Calculated properties

formula & symmetry & system & method & result \\
\hline
LiNbO3-type MgTiO3 & R3c & neutral O monovacancy (V_O) & r2SCAN & ΔM_tot per vacancy 0.00 μ_B \\
ScV3O9 & C2/c & - & r2SCAN & ρ 2.65 g/cm^3; energy above the convex hull of competing phases -3 meV atom⁻¹; cohesive energy 6.14 eV per atom \\
Ni4Si5 & P63/mmc & no spin & r2SCAN & cell volume per atom 12.7 Å³/atom \\
Cu2AlBO4 & I-4 & - & r2SCAN & ρ 5.05 g/cm^3; energy above the convex hull of competing phases 197 meV atom⁻¹; cohesive energy 5.48 eV per atom \\